Computed values

atomic O on the Si-terminated hexagonal MoSi2(10-11) surface, 1.4 O atoms/nm², most stable site
functional: BEEF-vdW on rescaled rev-vdW-DF2 geometries
remark: the same calculation in rev-vdW-DF2 missed its lab check on pure metals
E_ads(O) vs. H2O(g) − H2(g) (exothermic if < 0): -1.01 eV

atomic N adsorbed on stepped Ru(10-15), 1.0 N atoms/nm², most stable site
functional: rev-vdW-DF2
remark: this method missed its lab check on pure metals
ΔE_N = E(N*) + (3/2) E(H2, gas) − E(*) − E(NH3, gas): -0.51 eV

surface-bound F atom on the Al-terminated Al3Ti(110) slab, 1.4 F atoms/nm², most stable site
functional: rev-vdW-DF2
remark: this method missed its lab check on pure metals
E_ads of F vs. HF(g) − ½ H2(g), negative if exothermic: -1.52 eV

bare GaAs (001) slab with a c(4×4)β surface reconstruction, reaction InCl(g) → InCl* (adsorption of a growth species), 1.28 nm² cell
functional: RPBE//r2SCAN+rVV10
remark: not checked against measurements; a bond of the slab itself opens
adsorption energy (negative values indicate binding): 0.02 eV

GaSb(110) clean surface, reaction GaCl(g) → GaCl* (adsorption of a growth species), 1.58 nm² cell
functional: HSE06-D3(BJ)//r2SCAN+rVV10
remark: not checked against measurements
adsorption energy (negative values indicate binding): -1.48 eV

one N2 molecule on free-standing monolayer 1H-MoS2 with a vacancy of one Mo and all its six S neighbours
functional: HSE06-D3(BJ) on r2SCAN+rVV10 geometries
remark: r2SCAN+rVV10 missed its lab check on the few such cases measured; the molecule can also react with the sheet
physical adsorption energy (negative = energetically favorable): -0.193 eV

one O2 molecule on suspended single-layer hexagonal BN with a triangular B_6N_3 vacancy whose 9 edge atoms are singly H-passivated
functional: HSE06-D3(BJ) on r2SCAN+rVV10 geometries
remark: r2SCAN+rVV10 missed its lab check on the few such cases measured
physical adsorption energy (negative = energetically favorable): -0.110 eV

O* on Ti(0001), 1.9 O atoms/nm², most stable site
functional: r2SCAN+rVV10 on rescaled rev-vdW-DF2 geometries
remark: the same calculation in rev-vdW-DF2 missed its lab check on pure metals; magnetic, but relaxed without spin
E_ads(O) vs. H2O(g) − H2(g) (exothermic if < 0): -4.01 eV

P* on Ir(100), 1.7 P atoms/nm², most stable site
functional: RPBE on rescaled rev-vdW-DF2 geometries
remark: the same calculation in rev-vdW-DF2 missed its lab check on pure metals; the real surface reconstructs, unlike this one; not fully relaxed
ΔE_P = E(P*) + (3/2) E(H2, gas) − E(*) − E(PH3, gas): -2.62 eV

H* on Mo(111), 1.9 H atoms/nm², most stable site
functional: rev-vdW-DF2
remark: this method missed its lab check on pure metals
E_ad of H with μ_H = ½ E(H2) (gas-phase molecule, E_ad < 0 exothermic): -0.58 eV

clean InN(000-1)-2×2 with In adatoms, reaction AlCH3(g) → AlCH3* (adsorption of a growth species), 1.30 nm² cell
functional: rev-vdW-DF2//r2SCAN+rVV10
remark: not checked against measurements; a bond of the slab itself opens
adsorption energy (negative values indicate binding): -5.53 eV

InSb(110) clean surface, reaction As2(g) → As2* (adsorption of a growth species), 1.80 nm² cell
functional: rev-vdW-DF2//r2SCAN+rVV10
remark: not checked against measurements; includes a rearrangement of the surface
adsorption energy (negative values indicate binding): -1.26 eV